First-principles data

| formula | space group | system | method | remark | 200 K lattice thermal conductivity [W/m·K] | 400 K lattice thermal conductivity [W/m·K] | 600 K lattice thermal conductivity [W/m·K] |
|---|---|---|---|---|---|---|---|
| rutile tin dioxide | P4₂/mnm | iron interstitial defect, charge +2, 4 unpaired electrons, no free-carrier scattering, 1e20 defects/cm³, averaged over directions | PBEsol (partly with r2SCAN force constants) + T-matrix and Boltzmann transport | the same calculation in r2SCAN missed its lab check on dopants that give free carriers; the defect's scattering is probably a little low; leaves out scattering by the defect's spin or reorientation | 35.5 | 19.4 | 13.4 |